First-principles data

optPBE-vdW gives BaScAuTe₃ [Cmcm] a calculated bandgap of 0.39 eV.
DFT-r2SCAN gives a (100)-oriented RbO₄Br surface [Pnma] (9.4 Å slab) a calculated bandgap of 4.18 eV.
DFT-HSE06 predicts that the (100) surface of Cu5Al2Si [I4/mmm] (3.8 Å film) has a calculated bandgap of 0.00 eV.
DFT-HSE06 predicts that a (112̄0)-oriented InB₂P₂As surface [P3m1] (5.2 Å slab) has a calculated bandgap of 0.50 eV.
DFT-HSE06 predicts that a (101̄0)-oriented Sr₂CdO₃ surface [P3̄m1] (12.3 Å slab) has a calculated bandgap of 2.63 eV.
DFT-HSE06 gives the (110) surface of Ca4YSe5 [I4/mmm] (11.6 Å film) a calculated bandgap of 0.00 eV.
sX-LDA gives a (100)-oriented LiNbWO₆ surface [P4̄2₁m] (9.4 Å slab) a calculated bandgap of 4.20 eV.
r2SCAN+D3(BJ)-ATM+SOC predicts that W₂S₃Te [Cm] has a calculated bandgap of 0.83 eV.
DFT-PBEsol gives a (110)-oriented Ti₃InAl₂ surface [P4/mmm] (6.1 Å slab) a calculated bandgap of 0.00 eV.
DFT-HSE06 predicts that a (100)-oriented LaCuZnGa₂ surface [I4̄m2] (6.4 Å slab) has a calculated bandgap of 0.00 eV.
HISS gives VMoF₆ [R3̄] a calculated bandgap of 3.75 eV.
DFT-r2SCAN predicts that a (010)-oriented AgCu₆ surface [Immm] (8.7 Å slab) has a calculated bandgap of 0.00 eV.